Simulation summary

When Pb2(BO3)Br (P321) (at 300 K) is calculated with r2SCAN meta-GGA, the heat-capacity-weighted anharmonic linewidth-to-frequency ratio in percent is 3.8.
When BiP$_3$O$_9$ (P2$_1$/c, no. 14) (at 600 K) is calculated with r2SCAN meta-GGA, the heat-capacity-weighted anharmonic linewidth-to-frequency ratio in percent is 4.4.
We ran r2SCAN meta-GGA on Na$_2$HPO$_4$·H$_2$O (P$\bar{1}$, no. 2) (at 300 K) and found that its heat-capacity-weighted anharmonic linewidth-to-frequency ratio in percent is 4.6.
When Mg4B2S6O25 (P-3) (at 600 K) is calculated with r2SCAN meta-GGA, the heat-capacity-weighted anharmonic linewidth-to-frequency ratio in percent is 4.0.
We ran r2SCAN meta-GGA on Li$_2$VO$_6$P (Pna2$_1$, no. 33) (at 300 K) and found that its heat-capacity-weighted anharmonic linewidth-to-frequency ratio in percent is 3.3.
We ran r2SCAN+rVV10 on Zn3(AsO4)2·8H2O (C2/m) (at 300 K) and found that its heat-capacity-weighted anharmonic linewidth-to-frequency ratio in percent is 3.4.
We ran r2SCAN meta-GGA on KHC3O2 (P21/c) (at 300 K) and found that its heat-capacity-weighted anharmonic linewidth-to-frequency ratio in percent is 3.3.
We ran r2SCAN meta-GGA on herbertsmithite (Cu$_3$ZnO$_6$H$_6$Cl$_2$) (at 300 K) and found that its heat-capacity-weighted anharmonic linewidth-to-frequency ratio in percent is 2.2.
We ran r2SCAN meta-GGA on PtBa$_2$H$_6$ (Cmce, no. 64) (at 300 K) and found that its heat-capacity-weighted anharmonic linewidth-to-frequency ratio in percent is 2.7.
We ran r2SCAN meta-GGA on davidlloydite (Zn$_3$(AsO$_4$)$_2$·4H$_2$O) (at 300 K) and found that its heat-capacity-weighted anharmonic linewidth-to-frequency ratio in percent is 3.6.
We ran r2SCAN meta-GGA on olivine-type ScLiSiO$_4$ (at 300 K) and found that its heat-capacity-weighted anharmonic linewidth-to-frequency ratio in percent is 2.7.
We ran r2SCAN meta-GGA on KVO2(SO4) (P212121) (at 300 K) and found that its heat-capacity-weighted anharmonic linewidth-to-frequency ratio in percent is 3.8.
We ran r2SCAN meta-GGA on CuBSe$_2$ (C2/m, no. 12) (at 300 K) and found that its heat-capacity-weighted anharmonic linewidth-to-frequency ratio in percent is 2.7.
When MgBa$_2$B$_6$O$_{12}$ (R$\bar{3}$, no. 148) (at 600 K) is calculated with r2SCAN meta-GGA, the heat-capacity-weighted anharmonic linewidth-to-frequency ratio in percent is 4.1.
When BaC4O4 (I4/mcm) (at 600 K) is calculated with r2SCAN meta-GGA, the heat-capacity-weighted anharmonic linewidth-to-frequency ratio in percent is 4.1.
We ran r2SCAN meta-GGA on K$_2$CdCr$_2$O$_8$·2H$_2$O (P$\bar{1}$, no. 2) (at 300 K) and found that its heat-capacity-weighted anharmonic linewidth-to-frequency ratio in percent is 4.3.
When Ca$_2$Mg(PO$_4$)$_2$·2H$_2$O (P$\bar{1}$, no. 2) (at 600 K) is calculated with r2SCAN meta-GGA, the heat-capacity-weighted anharmonic linewidth-to-frequency ratio in percent is 5.5.
When Ag$_6$GeO$_8$S (I4$_1$/amd, no. 141) (at 300 K) is calculated with r2SCAN meta-GGA, the heat-capacity-weighted anharmonic linewidth-to-frequency ratio in percent is 4.4.
We ran r2SCAN+U on Co$_2$P$_2$O$_7$ (P2$_1$/c, no. 14) (at 300 K) and found that its heat-capacity-weighted anharmonic linewidth-to-frequency ratio in percent is 4.6.
When AgAlSi3O8 (P-1) (at 300 K) is calculated with r2SCAN meta-GGA, the heat-capacity-weighted anharmonic linewidth-to-frequency ratio in percent is 4.0.
We ran r2SCAN meta-GGA on Cs$_2$LiLaB$_2$O$_6$ (Pbcm, no. 57) (at 300 K) and found that its heat-capacity-weighted anharmonic linewidth-to-frequency ratio in percent is 3.6.
We ran r2SCAN+rVV10 on K4Ru2OCl10 (I4/mmm) (at 300 K) and found that its heat-capacity-weighted anharmonic linewidth-to-frequency ratio in percent is 5.7.
When Cu$_3$K$_2$P$_4$O$_{12}$F$_4$ (P2$_1$/c, no. 14) (at 300 K) is calculated with r2SCAN meta-GGA, the heat-capacity-weighted anharmonic linewidth-to-frequency ratio in percent is 4.1.
When KCs$_2$BP$_2$ (C2/m, no. 12) (at 300 K) is calculated with r2SCAN+rVV10, the heat-capacity-weighted anharmonic linewidth-to-frequency ratio in percent is 4.9.